## Au₂Ga₂Te [I4/mmm, #139]
DFT (PBEsol) results
net magnetic moment μ: 0.00 Bohr magnetons per atom

## LiAsO2 [Iba2]
r2SCAN meta-GGA results
net magnetic moment μ: 0.00 Bohr magnetons per atom

## ZrCuSiAs-type LaZnAsO
HSE06 hybrid DFT results
net magnetic moment μ: 0.00 Bohr magnetons per atom

## BaRh₂C [P4/mmm, #123]
r2SCAN meta-GGA results
net magnetic moment μ: 0.00 Bohr magnetons per atom

## Na₅O₂ [R3̄m, #166]
r²SCAN+rVV10 results
net magnetic moment μ: 0.00 Bohr magnetons per atom

## Sc2CuGe2 [C2/m]
r2SCAN meta-GGA results
net magnetic moment μ: 0.08 Bohr magnetons per atom

## CaPt₄Cd₄ [I4/mmm, #139]
DFT (PBE) results
net magnetic moment μ: 0.00 Bohr magnetons per atom

## NaBe₄P₃ [P3̄m1, #164]
r²SCAN+rVV10 results
net magnetic moment μ: 0.00 Bohr magnetons per atom

## TlPb₂Nb₃O₁₀ [P3m1, #156]
r2SCAN meta-GGA results
net magnetic moment μ: 0.00 Bohr magnetons per atom

## Lu₂Os [I4/mmm, #139]
r2SCAN meta-GGA results
net magnetic moment μ: 0.00 Bohr magnetons per atom

## LuTiTaO₆ [P3, #143]
HSE06 hybrid DFT results
net magnetic moment μ: 0.00 Bohr magnetons per atom

## CeTh2O6 [Immm]
r2SCAN meta-GGA results
net magnetic moment μ: 0.00 Bohr magnetons per atom

## Ba₂B₃S₆F [P6̄, #174]
HSE06 hybrid DFT results
net magnetic moment μ: 0.00 Bohr magnetons per atom

## CdH [Fm-3m]
r2SCAN meta-GGA results
net magnetic moment μ: 0.00 Bohr magnetons per atom

## PbBr₂ [Pnnm, #58]
r2SCAN meta-GGA results
net magnetic moment μ: 0.00 Bohr magnetons per atom

## KTaMoO6 [Cmm2]
r2SCAN meta-GGA results
net magnetic moment μ: 0.00 Bohr magnetons per atom

## KAcO₂ [P6₃/mmc, #194]
r2SCAN meta-GGA results
net magnetic moment μ: 0.00 Bohr magnetons per atom

## inverse spinel Zn₂SnO₄ [Imma, #74]
r2SCAN meta-GGA results
net magnetic moment μ: 0.00 Bohr magnetons per atom

## Ge₂HI [P3m1, #156]
r²SCAN+rVV10 results
net magnetic moment μ: 0.00 Bohr magnetons per atom

## BiAsO₄ [I4₁/a, #88]
vdW-DF-cx results
net magnetic moment μ: 0.00 Bohr magnetons per atom

## CsRbMoO4 [P-3m1]
r2SCAN meta-GGA results
net magnetic moment μ: 0.00 Bohr magnetons per atom

## Sr₂CoSbO₆ [I4/mmm, #139]
r²SCAN+U results
net magnetic moment μ: 0.00 Bohr magnetons per atom

## ZrCu₂Be [Fm3̄m, #225]
DFT (PBE) results
net magnetic moment μ: 0.00 Bohr magnetons per atom

## Cd(NH₃)₂Br₂ [Cmm2, #35]
HSE06+D3 results
net magnetic moment μ: 0.00 Bohr magnetons per atom